Sc<sub>4</sub>CoRh<sub>2</sub> (No. 166) | DFT-r2SCAN | mean Bader basin volume V<sub>Bader</sub> of Sc: 11.8 Å³ | mean Bader basin volume V<sub>Bader</sub> of Co: 18.6 Å³ | mean Bader basin volume V<sub>Bader</sub> of Rh: 31.1 Å³
Ti2VPd8 (C2/m) | DFT-r2SCAN | g(E<sub>F</sub>): 0.57 per eV per atom
K<sub>4</sub>Ce<sub>3</sub>MnSe<sub>8</sub> (No. 166) | r2SCAN+rVV10 | μ<sub>0M</sub>: 0.17 T | spin polarisation at the Fermi level: 100 %
K<sub>2</sub>Hf<sub>2</sub>S<sub>5</sub> (No. 15) | r2SCAN+rVV10 | electron band mass: 1.40 m0
V<sub>12</sub>Pt<sub>3</sub>Al (No. 47) | DFT-r2SCAN | formation energy from the elements: -0.43 eV/atom
TiCo5Ga2 (I4/mmm) | DFT-r2SCAN | L* value: 78 | colour parameter a*: -1 | colour coordinate b*: 1 | C* (CIELAB color): 1
AgBiS<sub>2</sub> (No. 166) | DFT-r2SCAN | electron band mass: 0.27 m0
La<sub>2</sub>MgSn<sub>9</sub> (No. 123) | DFT-r2SCAN | unscreened plasma frequency: 5.46 eV | RMS Fermi velocity: 7.81 ×10⁵ m/s | λ × ρ<sub>0</sub>: 13.9 ×10⁻¹⁶ Ω m² | minimum plasma frequency: 5.41 eV | Drude plasma energy (maximum over directions): 5.56 eV | ρλ product along the best axis: 13.5 ×10⁻¹⁶ Ω m²